| crystal | case | theory | remark | shortest bond length Ga-O [Å] | longest bond length Ga-O [Å] | bond length Ga-F (to the adsorbate) [Å] |
|---|---|---|---|---|---|---|
| a-InGaZnO4 (6.9 OH/nm²) | surface Ga atom (bonded to 3 O, and to F of the adsorbate; 1.5 Å below the adsorbate-free surface's top heavy atom) beside reacted NF3 (split into FNO (with O from the slab, with no bond to the surface), F (on Ga and Zn) and F (on Ga)), coverage 0.86 × 10¹⁴ cm⁻² | r2SCAN+rVV10 | one small patch, and a learned potential made the glass; the surface is metastable, as it has a lower form; other products may be lower | 1.82 | 1.87 | 1.80 |